Simulation summary

Within transition-state theory on RPBE with r²SCAN+rVV10's prefactor, a single Ru adatom on Au(111) under 1.5% of biaxial tension (remark: not checked against measurements) is found to have a rate per path of hopping in the easiest direction (25 °C) of 8.4e+10 s⁻¹.
Within transition-state theory on RPBE with r²SCAN+rVV10's prefactor, a single adatom of W on Ta(110) with one quarter of its top-layer sites taken by Ag (remark: not checked against measurements; the added element's arrangement is assumed) is found to have a rate per path of hopping in the easiest direction (25 °C) of 2.9e-11 s⁻¹, a rate per path of hopping in the easiest direction (100 °C) of 1.2e-06 s⁻¹, a rate per path of hopping in the easiest direction (250 °C) of 0.23 s⁻¹ and a rate per path of hopping in the easiest direction (400 °C) of 190 s⁻¹.